Calculated properties

We ran DFT (PBEsol) on Ca2SnPCl3 [#123] and found that its cell volume per atom is 26 A^3/atom.
When rhombohedral antimony [#166] (started as R-3m) is calculated with DFT-LDA (remark: doubtful: it includes the strain energy of another functional's geometry), the E − E(Pm-3m) is -12.22 meV/atom.
We ran PET-MAD-S 1.6+D3(BJ) (machine-learned potential) on cubic rubidium hexaiodoplatinate (+1.5% biaxial strain in the (001) plane) and found that its strain energy E_s is 0.998 meV/atom and its direction-averaged in-plane stress σ_ip (positive for tension) is 0.250 GPa.
We ran optB88-vdW on WC-type molybdenum phosphide and found that its elastic stiffness c13 is 141.0 GPa, its elastic stiffness c33 is 473.3 GPa and its elastic stiffness c44 is 159.6 GPa.